Calculated properties

Task: estimate the PET-OMAD-S (machine-learned potential) result for monoclinic InN₃Sc₂ (C2/m) (under biaxial strain of +0.8% in the (001) plane).
Answer: energy relative to the unstrained structure 1.734 meV atom⁻¹ and ⟨σ∥⟩ (tension positive) 2.953 GPa

Q: What does PBE+rVV10L give for tetragonal Ba₂GaO₆Ta (P4/mmm) (under biaxial strain of +2.4% in the (100) plane)?
A: The energy relative to the unstrained structure is 12.04 meV atom⁻¹ and the ⟨σ∥⟩ (tension positive) is 5.938 GPa.

Task: estimate the EAM (force field) result for β-AlNi ([110] axis strained uniaxially by -2%).
Answer: energy relative to the unstrained structure 2.250 meV atom⁻¹ and σ_uniaxial (tensile > 0) -3.127 GPa

Task: estimate the PET-MAD-S 1.6+D3(BJ) (machine-learned potential) result for a two-dimensional (2D) nanosheet of BiSbSe₃ (biaxial in-plane strain ε = +1.2%).
Answer: energy relative to the unstrained structure 1.909 meV atom⁻¹ and average in-plane stress σ2D (+ tensile, − compressive) 0.863 N/m

Q: What does rigid-ion Morse (force field) give for MgZn2O3 (Cm) (+1.6% biaxial strain in the (001) plane)?
A: The energy relative to the unstrained structure is 2.694 meV atom⁻¹ and the ⟨σ∥⟩ (tension positive) is 2.134 GPa.

Q: What does DFT-PBE give for Fe3Co5B4 (Amm2) (+3% uniaxial strain along [010], other dimensions held) (remark: doubtful)?
A: The energy relative to the unstrained structure is 7.851 meV atom⁻¹.

Task: estimate the MACE-MPA-0 (machine-learned potential) result for Cu3Au3Sn2 (P-6m2) (+0.8% biaxial strain in the (10-10) plane).
Answer: energy relative to the unstrained structure 0.227 meV atom⁻¹ and ⟨σ∥⟩ (tension positive) 0.266 GPa

Q: What does PET-OMat-S (machine-learned potential) give for orthorhombic O₉Pb₃SnTi₂ (Pmm2) (under biaxial strain of +1.2% in the (010) plane)?
A: The energy relative to the unstrained structure is 1.358 meV atom⁻¹ and the ⟨σ∥⟩ (tension positive) is 1.183 GPa.